- wurtzite GaN, Ru$_{\mathrm{i}}$ defect, charge +1, spin 1/2, about Cs symmetry, nucleus: Ga with 4 N at 1.83 to 2.08 Å and 1 Ru at 2.28 Å, 2.28 Å from the atom with the most spin: PBEsol on HSE06 geometries (remark: this charge is never the stable one; the isotropic part lacks core polarization) gallium-69 contact hyperfine constant -28.1 MHz, dipolar hyperfine coupling T(⁶⁹Ga) (A∥ = A$_{iso}$ + 2T) 0.96 MHz
- decomposition of adsorbed SiBr$_{2}$CH$_{3}$ to adsorbed SiBrCH$_{3}$ and adsorbed Br on the silicon-terminated (10$\bar{1}$1) face of hexagonal MoSi$_{2}$: RPBE//rev-vdW-DF2 (remark: not checked against measurements; the surface itself rearranges) Δ$_{r}$E for separately adsorbed species -0.47 eV
- B$_{2}$Ti (space group #191), interstitial vanadium diffusion: r²SCAN Bader atomic charge of vanadium in the transition-state configuration 0.54 e, μ(V) at the transition state 0 μB, defect relaxation volume in the saddle-point configuration 19.9 Å3, minimum V-B distance at the transition state 1.88 Å, minimum V-Ti distance at the transition state 1.96 Å
- interstitial O near the interface of monoclinic HfO2(001) on amorphous SiO2, 0.1 Å into the monoclinic HfO2 from interface 1, bonded to 1 O at charge +2, bonded to 2 Si at charge -2: HSE06 (remark: one site in one model; includes a wider rearrangement of the stack; the defect moves or rebonds away from this site; not converged with the cell's size; its depth differs with its charge; this method missed its lab check; includes rebonding) ΔQ = (Σ m$_{i}$ ΔR_i²)^½ between charge states +2 and -1 28.2 amu^½ Å
- wurtzite AlN (space group P63mc), Si on Al's site next to Ti on Al's site, charge 0, spin 1, about C1 symmetry, nucleus: Ti with 4 N at 2.06 to 2.18 Å, part of the defect and with the most spin: HSE06 spin density integrated over the atom's Voronoi cell 1.597 electrons, s-orbital spin population in the atom's PAW sphere 0.011 electrons, site-projected net spin of p character (PAW sphere) 0.011 electrons, atomic d spin population ρ$_{d}$ (PAW sphere) 1.462 electrons
- amorphous gallium zinc oxide with an atomic Ga:Zn ratio of 2:1, Zn atom (with a share of the trapped electrons; neighbours O at 1.99, 2.03 and 2.10 Å; nearest metal Ga at 2.46 Å; 1.85 Å from the defect) at an O vacancy with one H 2.2 Å away (charge -1; as H on metal; the missing O was bonded to 2 Ga and 1 Zn; the metals nearest to the vacant site are Ga at 1.2 Å, Zn at 1.9 Å, Ga at 2.4 Å, Ga at 2.7 Å and Zn at 3.1 Å): r2SCAN ΔSCF (remark: not checked against measurements; a learned potential made the glass; metals trap two of the electrons; without the cell's charged background, about 0.2 eV higher per unit of positive charge) E$_{B}$(Zn 2p) − ⟨E$_{B}$(Zn 2p, defect-free film)⟩ 0.03 eV
- a Ge vacancy near the interface of SiO2 on Si0.5Ge0.5(001) strained to Si, 9.1 Å into the Si0.5Ge0.5 from interface 2, at a site bonded to 2 Ge + 2 Si: HSE06 (remark: one site in one model) total spin magnetic moment (q = -4) 0.00 μB, closest Si···Ge approach across the vacancy at charge state -4 2.86 Å
- (001)-oriented polar orthorhombic ZrO$_{2}$ (space group Pca2_1) between short-circuited titanium-terminated TiN(111) electrodes, 8 cation planes thick, rock-salt TiN strained to fit the film, abrupt single-domain model, polarization counted from cubic fluorite, polarized from bottom to top, with one O moved from the film's outermost layer into the electrode at the bottom interface, one per 80 Å², neutral cell, planes counted from the interface that the polarization points away from: r2SCAN+rVV10 (remark: not checked against measurements; an electrode reconstructed; the defect may be spread over several sites) layer-resolved defect-induced band shift vs. E$_{F}$ (cation layer 7) 0.01 eV, layer-resolved defect-induced band shift vs. E$_{F}$ (cation layer 8) 0.00 eV
- clean W(110), one impact of a neutral 25 eV Kr atom, incident along the normal, aimed at a point 0.1 Å from the highest W atom, on a line that passes 0.10 Å from W at the top and 1.48 Å from W 2.1 Å below the top, slab at 0 K: r2SCAN molecular dynamics (remark: one trajectory, not a mean) kinetic energy of the reflected krypton atom 6.21 eV, scattered Kr energy normalized to its incident energy 24.9 %, angle of reflection θ$_{r}$ of Kr relative to the normal 9 degrees, deflection angle of the reflected Kr from its incoming direction 171 degrees
- reaction Al(hfac)I2* → AlI2* + hfac* on Al/Cu-terminated θ-CuAl2(101), hfac: hexafluoroacetylacetonate: rev-vdW-DF2 (remark: this method puts whole depositions too far uphill; the surface itself rearranges) Δ$_{r}$E for separately adsorbed species 0.30 eV
- the gas-phase insertion NbF5 + GeH2 → Nb(GeH2F)F4: ωB97X-D3(BJ) internuclear separation of the reacting Nb–F bond in the first reactant 1.87 Å, MBO of the reacting Nb–F bond in reactant 1 0.93, Nb partial charge in the first reactant (Hirshfeld scheme) 1.16 e
- O vacancy with added Cl near the amorphous ZrO$_{2}$/amorphous Al$_{2}$O$_{3}$ interface, 0.1 Å into the amorphous Al2O3 from interface 1: HSE06 (remark: one site in one model; this method missed its lab check) A$_{iso}$(91Zr) of the atom with the highest spin population, q = 0 19.6 MHz